Simulation summary

Calculations on the reaction 5 Ti(CH3CH(CH3)O)4(g) + 3 SiH4(g) → Ti5Si3(s) + 20 CH3C(CH3)O(g) + 16 H2(g) with rev-vdW-DF2 (remark: this method missed its lab check, putting depositions too far uphill) yield an electronic reaction energy of 29.32 eV, a reaction free energy with each gas at 1 bar (200 °C) of 5.48 eV, a reaction free energy with each gas at 1 bar (300 °C) of 1.28 eV and a reaction free energy with each gas at 1 bar (400 °C) of -2.93 eV.